r2SCAN predicts that Hf5Au3 (P4/mmm, #123) has a shear modulus of 45 GPa and a Young's modulus of 123 GPa. r2SCAN predicts that MgGa (I41/a, #88) has a density of 4.12 g/cm³, an energy above competing phases of 8 meV/atom, a cohesive energy of 2.44 eV/atom and a states at Fermi level of 0.31 per eV per atom. r2SCAN+rVV10 predicts that the (331) half-Heusler MgPdSb surface has a surface energy of 1.14 J/m². r2SCAN gives CaRhBi (Pnma, #62) a net moment of 0.00 μB per atom. r2SCAN predicts that the (105) BaZnBi2 surface (I4/mmm, #139) has a work function of 3.54 eV. r2SCAN+rVV10 predicts that Tl3TaSe4 (I-43m, #217) has a bulk modulus of 26 GPa. r2SCAN predicts that Zr3SnN2 (P63/mmc, #194) has an energy of formation of -1.46 eV per atom. r2SCAN gives Zn2Al2S5 (P21, #4) a volume of 20.8 Å³ per atom.